At the DFT-HSE06 level, the complex formed by Ba substituting for Hf and an interstitial H atom in m-HfO2 shows a complex binding energy (E_F at midgap, > 0 is attractive) of 0.82 eV and a complex binding energy (E_F at the CBM, > 0 is attractive) of 0.23 eV.

According to DFT-HSE06, the complex formed by C substituting for N and the O vacancy in sinoite (Si2N2O) has a complex binding energy (E_F at the VBM, > 0 is attractive) of -0.07 eV, a complex binding energy (E_F at midgap, > 0 is attractive) of 0.24 eV, a complex binding energy (E_F at the CBM, > 0 is attractive) of -0.77 eV and a complex binding energy (neutral defects, > 0 is attractive) of 0.24 eV.

According to DFT-HSE06, the complex formed by In substituting for Ga and N substituting for As in GaAs has a complex binding energy (In_Ga× + N_As× ⇌ (In_Ga–N_As)×, > 0 is attractive) of 0.27 eV.

According to PBE0, the complex formed by Al substituting for Si and an interstitial H atom in α-quartz SiO2 in P3221 (remark: Al_Si–H_i(-2) is lower with its parts further apart) has a complex binding energy (Al_Si′ + H_i′ ⇌ (Al_Si–H_i)′′, > 0 is attractive) of -1.08 eV.

At the DFT-r2SCAN level, the complex formed by Ta substituting for Zr and an O interstitial in m-ZrO2 shows a complex binding energy (Ta_Zr• + O_i• ⇌ (Ta_Zr–O_i)••, > 0 is attractive) of -0.17 eV and a complex binding energy (Ta_Zr• + O_i′′ ⇌ (Ta_Zr–O_i)′, > 0 is attractive) of 0.41 eV.

According to DFT-HSE06, the complex formed by B substituting for Si and the Si vacancy in 4H-SiC in P63mc (remark: B_Si–v_Si(0) can rearrange into a lower defect; B_Si–v_Si can rearrange into a lower defect; v_Si can rearrange into a lower defect) has a complex binding energy (E_F at the VBM, > 0 is attractive) of 0.94 eV and a complex binding energy (neutral defects, > 0 is attractive) of 0.94 eV.

According to PBE0, the complex formed by Al substituting for Ga and S substituting for O in monoclinic Ga2O3 (remark: the host may rearrange around Al_Ga–S_O(+4); S_O(+4) may not be converged; the host may rearrange around S_O(+4)) has a complex binding energy (Al_Ga× + S_O•••• ⇌ (Al_Ga–S_O)••••, > 0 is attractive) of 0.01 eV.

At the DFT-HSE06 level, Li on Ga's site next to P on N's site in wurtzite GaN in P63mc (remark: Li_Ga–P_N(+2) can rearrange into a lower defect; Li_Ga–P_N can rearrange into a lower defect) shows a complex binding energy (Li_Ga• + P_N• ⇌ (Li_Ga–P_N)••, > 0 is attractive) of 4.25 eV.

According to PBE0, the complex formed by La substituting for Hf and Si substituting for Hf in monoclinic HfZrO4 in Pc (ordered alloy phase) (remark: some electrons of La_Hf–Si_Hf(-3) may be the host's own; some electrons of Si_Hf(-2) may be the host's own) has a complex binding energy (La_Hf′ + Si_Hf′′ ⇌ (La_Hf–Si_Hf)′′′, > 0 is attractive) of -0.02 eV.

At the PBE0 level, the complex formed by La substituting for Al and an O interstitial in corundum (Al2O3) shows a complex binding energy (La_Al• + O_i• ⇌ (La_Al–O_i)••, > 0 is attractive) of 0.57 eV, a complex binding energy (La_Al× + O_i• ⇌ (La_Al–O_i)•, > 0 is attractive) of 0.91 eV, a complex binding energy (La_Al× + O_i× ⇌ (La_Al–O_i)×, > 0 is attractive) of 0.73 eV and a complex binding energy (La_Al× + O_i′′ ⇌ (La_Al–O_i)′′, > 0 is attractive) of 0.69 eV.

At the DFT-r2SCAN level, the complex formed by an interstitial F atom and an interstitial H atom in monoclinic InGaZnO4 in P2/m (ordered alloy phase) (remark: F_i can rearrange into a lower defect) shows a complex binding energy (F_i× + H_i• ⇌ (F_i–H_i)•, > 0 is attractive) of 0.36 eV and a complex binding energy (F_i′ + H_i• ⇌ (F_i–H_i)×, > 0 is attractive) of 0.73 eV.

At the DFT-HSE06 level, the complex formed by P on a lattice site and Sb on a lattice site in Si shows a complex binding energy (P_Si• + Sb_Si• ⇌ (P_Si–Sb_Si)••, > 0 is attractive) of -0.58 eV, a complex binding energy (P_Si• + Sb_Si• + e⁻ ⇌ (P_Si–Sb_Si)•, > 0 is attractive) of -0.17 eV and a complex binding energy (P_Si• + Sb_Si• + 2 e⁻ ⇌ (P_Si–Sb_Si)×, > 0 is attractive) of 0.21 eV.